Calculated properties

crystal & space group & case & theory & result \\
\hline
K2MnGeF6 & R-3 & - & r²SCAN & volume 15.5 Å³ per atom \\
C12H8AgN5Se3 & C2 & - & r²SCAN & direction-averaged hole mass mh (harmonic mean) 0.624 mₑ \\
HfSn2S5Se & Cm & at 1.5 GPa & TASK & electron band mass 0.82 mₑ \\
Re2S2TeSe & Imm2 & - & r²SCAN & a 6.937 Å; length of lattice vector b 7.150 Å; length of lattice vector c 9.853 Å; ρ_calc 8.741 g/cm3; ⟨dNN⟩ 2.457 Å \\
In5AuSb6 & C222 & - & r²SCAN & density of electronic states g(E) within roughly 0.4 eV on either side of the Fermi level 0.380 states/eV per atom \\
RuPdGe2Si2 & R-3m & - & r2SCAN+rVV10 & density of electronic states g(E) within roughly 0.2 eV on either side of the Fermi level 0.384 states/eV per atom \\
AuZrP2 & P4/nmm & same cell size and shape as CuZrP2 & r²SCAN & calculated VBM–CBM gap 0.00 eV \\
ordered Mg1.5Hg0.5Ag & P4/mmm & - & r²SCAN & ρ_calc 7.234 g/cm3; ⟨dNN⟩ 2.879 Å; a 3.335 Å; length of lattice vector c 10.10 Å; average nearest-neighbor distance at the 8-coordinate Hg site 2.967 Å \\
Hg8SeTe7 & Pmm2 & +2.4% biaxial strain in the (001) plane & r²SCAN & a 4.734 Å; length of lattice vector b 9.475 Å; length of lattice vector c 12.57 Å; ρ_calc 7.591 g/cm3; ⟨dNN⟩ 2.820 Å; minimum first-shell distance around Te 2.839 Å \\
RhCu7 & Fm-3m & - & r²SCAN & volume 11.8 Å³ per atom \\
Ca5Au4Mg & P4/mmm & - & HSE & calculated VBM–CBM gap 0.00 eV \\
In4GaAsSb4 & Imm2 & biaxial ε∥ = -1.6%, (001) plane & SOGGA & average of the two in-plane principal stresses (tension taken as positive) -1.091 GPa \\
Hg2Mg3S4Se & I-4m2 & - & PET-MAD-S 1.6 (machine-learned potential) & B0 54 GPa \\
carbon dioxide & P42/mnm & - & rVV10 & calculated minimum direct energy gap 6.696 eV \\
lutetium sesquiselenide & R-3 & - & GGA-PBEsol & volume 26.9 Å³ per atom \\
Ni5Ag2Sb & I4/mmm & - & DFT-LDA & density of electronic states g(E) within roughly 0.2 eV on either side of the Fermi level 0.701 states/eV per atom \\
Mn2TiS4 & Cm & biaxially strained by +1.6% in the (001) plane, cell otherwise fixed & PBEsol+DMFT & highest long-lived on-site d-electron moment in the paramagnetic (PM) phase 4.391 μB; largest instantaneous d-shell magnetic moment 4.449 μB \\
Cs2LuInI6 & P4/mmm & - & MACE-MPA-0 (machine-learned potential) & isotropic shear modulus μ (Hill approximation) 6.74 GPa; Hill-averaged Young's modulus 16.39 GPa; stiffness matrix element C11 29.41 GPa; stiffness matrix element C12 -1.15 GPa; stiffness matrix element C13 1.24 GPa; stiffness matrix element C33 25.12 GPa \\
Ni2AuCuSn4 & P-3m1 & - & r²SCAN & E_form -0.16 eV/atom \\
CH4N2O & Pnma & pressurized to 6 GPa & HSE06+D3 & calculated minimum direct energy gap 6.653 eV \\
ordered CdSe0.2Te0.8 & I-4 & - & PET-MAD-S 1.6 (machine-learned potential) & volume 33.9 Å³ per atom \\
HfPdFeGa & I-4m2 & [001]–[110] shear strain: +3.6% & MGGAC & net magnetic moment μ 0.00 μB/atom \\
Ga4AlAsP4 & Imm2 & - & r²SCAN & calculated minimum direct energy gap 1.744 eV \\
RuPt2AgIr4 & R-3m & - & r²SCAN & ρ_calc 18.67 g/cm3; ⟨dNN⟩ 2.669 Å; a 4.407 Å; length of lattice vector c 21.70 Å; average nearest-neighbor distance at the 8-coordinate Ir site 2.704 Å \\